Computed values

| Compound | Space group | Case | Theory | Result |
|---|---|---|---|---|
| NbB2 | P6/mmm | Ir on Nb's site | r²SCAN | net Bader charge of iridium -0.35 e; Ir magnetic moment 0 μ_B; relaxation volume ΔV_rel 2.3 Å³; shortest iridium-boron distance 2.12 Å; shortest iridium-niobium distance 2.72 Å |
| alpha-aluminium oxide | R-3c | Ir_i center, charge +1, atom: Ir with 6 O at 2.01 to 2.54 Å and 2 Al at 2.20 to 2.36 Å, part of the defect | r²SCAN | ground-state partial charge on iridium from Bader analysis 0.09 e |